DFT results

DFT-PBEsol predicts that neutral O at an interstitial site in Ni2CuAl3 (space group P2_1/m) (simulation box of 24 atoms) has a N(E) within ~0.4 eV of E_F of 0.297 states/eV per atom.
r2SCAN+rVV10 predicts that Y substituting for Hf in HfMn (space group Fd-3m) (1 in 12) (remark: doubtful: the run may have ended in a false, metastable or unconverged electronic or spin state) has a N(E) within ~0.4 eV of E_F of 0.958 states/eV per atom, a spin polarisation of the electronic states near the Fermi level of -41.75 %, a total magnetic moment per cell of 28.02 μB and a maximum atom-resolved spin moment of 3.404 μB.
OFR2 predicts that a Sn atom occupying a Ti lattice site (site 4 of 4) in HfTi4NbN6 (space group Pm) (site fraction 1/8) has a N(E) within ~0.4 eV of E_F of 0.403 states/eV per atom.
DFT-HSE06 predicts that an As atom occupying an Ir lattice site (site 1 of 2) in TaIr (space group Pmma) (site fraction 1/12) has a N(E) within ~0.4 eV of E_F of 0.570 states/eV per atom.
DFT (LDA) gives a Ti atom occupying a vanadium lattice site in ordered VCl1.5Br1.5 (space group P-62m) (dopant: Ti, 16.7%) a N(E) within ~0.4 eV of E_F of 0.641 states/eV per atom, a spin polarisation of the electronic states near the Fermi level of 69.41 %, a total magnetic moment per cell of 9.459 μB and a maximum atom-resolved spin moment of 1.841 μB.
DFT-r2SCAN gives YScPd (space group Pnma) a N(E) within ~0.4 eV of E_F of 1.031 states/eV per atom.
DFT-HSE06 predicts that a neutral Pd vacancy defect (site 2 of 5) in CrPd14Ga (space group P4/mmm) (simulation box of 32 atoms) has a N(E) within ~0.4 eV of E_F of 0.581 states/eV per atom, a spin polarisation of the electronic states near the Fermi level of 44.66 % and a maximum atom-resolved spin moment of 3.681 μB.
DFT-PBEsol predicts that Yb5Cu2Cd (space group Fmmm) (remark: doubtful) has a N(E) within ~0.4 eV of E_F of 6.057 states/eV per atom.
HSE03 gives Pd2Co8Ni (space group C2/m) a N(E) within ~0.4 eV of E_F of 0.397 states/eV per atom, a spin polarisation of the electronic states near the Fermi level of -45.33 % and a maximum atom-resolved spin moment of 2.213 μB.
TM gives a P atom occupying a C lattice site (next to 3 Ge and 1 Si) in Ge3SiC (space group Cm) (site fraction 1/6) a N(E) within ~0.4 eV of E_F of 0.123 states/eV per atom.
DFT-PBEsol gives a Sr atom occupying a Hf lattice site in Hf3Zn3N (space group Fd-3m) (site fraction 1/12) (remark: doubtful: the average over energy may be far from the value at the Fermi level itself, and can even change the other way) a N(E) within ~0.4 eV of E_F of 0.560 states/eV per atom.
AM05 gives Y-124 (Y-124) a N(E) within ~0.4 eV of E_F of 0.294 states/eV per atom.